Simulation summary

We ran optB88-vdW//rev-vdW-DF2 on the reaction Mo(N(CH3)2)4* → Mo(CH3NCH2)(N(CH3)2)3* + H* on Mo(110) precovered with 24.0 B per nm² (1.75 nm² cell) (remark: this method puts whole depositions too far uphill; the search may have missed a lower arrangement of the layer) and found that its reaction energy with each species adsorbed separately is -1.13 eV.
When the reaction O-H* + O-HfCl3* → (O)2HfCl2* + HCl (later ligand exchange; following O-H* + HfCl4 → O-HfCl3* + HCl; the grafted Hf is bonded to two O and one OH of the surface) on hydroxylated m-ZrO$_{2}$(001) with 7.5 bridging OH groups per nm² (1.07 nm² cell) is calculated with RPBE//r2SCAN+rVV10 (remark: not checked against measurements), the ΔE$_{rxn}$ (separated products) is 1.58 eV, the best-site reaction energy, products separated is 0.93 eV, the surface reaction energy excluding product desorption is 1.51 eV and the desorption energy of the volatile product is 0.07 eV.